{"compound": "gaseous SnHMe3", "system": "name: hydridotrimethyltin", "method": "ωB97M-V without VV10//ωB97X-D3(BJ)", "remark": "not checked against measurements", "mean static electronic polarisability [Å^3]": 12.1}
{"compound": "uncovered (0001) face of cobalt", "system": "F atom (bonded to 3 Co of the surface; one of 2 alike) of reacted XeF2 (split into Xe (with no bond to the surface) and 2 × F (on Co)), 1.19 nm⁻² coverage", "method": "r²SCAN ΔSCF on r²SCAN+rVV10 geometries", "remark": "not checked against measurements; other products may be lower", "F 1s binding energy shift relative to F bonded to Xe in gas-phase XeF2 (work function of the adsorbate-free surface added) [eV]": -2.55, "initial-state F 1s chemical shift referenced to Xe-bonded F in the free XeF2 molecule, after adding the surface's pre-adsorption work function [eV]": 0.31, "final-state contribution to the F 1s core-level shift relative to F bonded to Xe in gas-phase XeF2, with the work function of the adsorbate-free surface added [eV]": -2.86}
{"compound": "Si(100)-(2×1) with a monolayer of hydrogen (one H on every dimerized Si)", "system": "reaction Si-H* + ZrCl4 → Si-Cl* + ZrHCl3 (ligand's swap with surface hydrogen), 1.18 nm² surface cell", "method": "transition-state theory on rev-vdW-DF2//r²SCAN+rVV10", "remark": "not checked against measurements; the products lie above the transition state", "log_10 r for barrier crossing from the gas phase (r in s⁻¹ per unoccupied site, p = 1 Torr, T = 100 °C)": -7.9, "log_10 r for barrier crossing from the gas phase (r in s⁻¹ per unoccupied site, p = 1 Torr, T = 200 °C)": -6.0, "log_10 r for barrier crossing from the gas phase (r in s⁻¹ per unoccupied site, p = 1 Torr, T = 300 °C)": -4.8, "log_10 r for barrier crossing from the gas phase (r in s⁻¹ per unoccupied site, p = 1 Torr, T = 400 °C)": -4.0, "log10 k for the surface reaction of the adsorbed reactant (k in s⁻¹, 100 °C)": -2.0, "log10 k for the surface reaction of the adsorbed reactant (k in s⁻¹, 200 °C)": 0.9}
{"compound": "gas-phase dissociative electron attachment e⁻ + Mo(NtBu)F2 → Mo(NtBu)F + F⁻", "method": "B2GP-PLYP-D3(BJ)//ωB97X-D3(BJ)", "remark": "not checked against measurements", "thermochemical threshold at 0 K [eV]": 1.96}
{"compound": "bare Mo(110)", "system": "reaction C5H7O2* + H2O → Hacac + OH* at a full inhibitor layer of acetylacetone (enol) (bound by Hacac → C5H7O2* + ½ H2; 3.3 per nm²), 1.54 nm² cell, gas at 10 Pa", "method": "transition-state theory on rev-vdW-DF2//r²SCAN+rVV10", "remark": "r2SCAN+rVV10 missed its lab check on layers' densities and losses; the reference surface relaxed to a lower form; with estimated vibrations", "Arrhenius activation energy of the gaseous product's desorption step, 250 °C [eV]": 1.33, "log10(k_des/s⁻¹) of the gaseous product at 250 °C": 7.9}
{"compound": "the aqueous equilibrium [Pt(H2O)4]²⁺ + C2H7NO ⇌ [Pt(C2H7NO)(H2O)2]²⁺ + 2 H2O", "system": "ligand, in any protonation state: ethanolamine", "method": "r²SCAN-D4/SMD//B3LYP-D4 with no outer waters", "remark": "the same calculation in ωB97M-V/SMD missed its lab check; the method's mean absolute error on like measurements is 8.8 log units", "lg K for complex formation at 25 °C": 19.3}
{"compound": "near-interface oxygen vacancy in a-Al2O3/a-InGa3Zn2O8", "system": "0.8 Å into the amorphous InGa3Zn2O8 from interface 2, total charge 0, reaction: the O vacancy + H2 → 2 H on its cations", "method": "RPBE", "remark": "one path at one site in one model; not checked against measurements", "activation energy for the reverse reaction, E_a,r [eV]": 1.20}
{"compound": "uncovered (0001) face of ruthenium", "system": "O atom (in Cl3MoO; bonded to Mo, and to Ru of the surface) of the adsorbed product of the step MoOCl4 → MoOCl3* + Cl*, 0.99 nm⁻² coverage", "method": "r²SCAN on r²SCAN+rVV10 geometries", "remark": "the product may have lower forms", "ground-state QTAIM charge of O [e]": -0.85, "Bader charge of O with the core hole (hole charge included) [e]": -0.64, "increase in the adsorbate's Bader electron population with the core hole (an overestimate of the charge transfer)": 0.93}
{"compound": "indium(III) phosphide (InP)", "system": "point defect Pd_In", "method": "r²SCAN+rVV10", "nearest-neighbour Pd–P distance, charge state 0 [angstrom]": 2.36, "off-center displacement of Pd (charge state 0) [angstrom]": 0.07, "nearest-neighbour Pd–P distance, charge state -2 [angstrom]": 2.35, "off-center displacement of Pd (charge state -2) [angstrom]": 0.01}
{"compound": "aqueous [MoO3(C9H6NO)(OH)]²⁻ ion", "system": "distorted octahedral, singlet, ligand bound by 1 phenolic O and 1 ring N; ligand, in any protonation state: 8-hydroxyquinolinate", "method": "B3LYP-D4/C-PCM with no outer waters", "O–H distance for the bond involving the most positive hydrogen atom [angstrom]": 0.967, "E_ZPE [kJ/mol]": 397.8, "CN of Mo": 6}
{"compound": "reaction 5/9 Al3Sc(s) + AlH(CH3)2(g) → 2/3 Al4C3(s) + 5/9 ScH2(s) + 53/18 H2(g)", "method": "rev-vdW-DF2", "remark": "this method missed its lab check, putting depositions too far uphill", "reaction energy without zero-point or thermal corrections [eV]": -0.79, "thermodynamic driving force as ΔG of reaction at 200 °C, each gas at 1 bar [eV]": -1.80, "thermodynamic driving force as ΔG of reaction at 300 °C, each gas at 1 bar [eV]": -1.91, "thermodynamic driving force as ΔG of reaction at 400 °C, each gas at 1 bar [eV]": -2.03}
{"compound": "orthorhombic antipolar ZrO2 (space group No. 61, Pbca) containing aluminum on 6.25% of its cation sites and charge-balancing oxygen vacancies on 1.56% of its O sites", "system": "coherent with the (001) plane of the polar phase at 0% biaxial strain, in its own most stable orientation, one SQS supercell (Zr30Al2O63)", "method": "r²SCAN+rVV10", "remark": "not checked against measurements", "min(a_pc, b_pc, c_pc) [angstrom]": 5.019, "intermediate pseudocubic lattice constant [angstrom]": 5.044, "largest of the three pseudocubic cell lengths [angstrom]": 5.257}